Simulation summary

Within r2SCAN, BaLu2S4 (barium lutetium sulfide) in P2/m (remark: without LO-TO splitting) is found to have a highest phonon wavenumber at q = 0 (without LO–TO splitting) of 309 1/cm.